| Formula | Symmetry | Method | Computed energy band gap [eV] |
|---|---|---|---|
| Ga$_{3}$PAs$_{2}$ | I$\bar{4}$m2, no. 119 | GW (G0W0 from PBE) | 1.75 |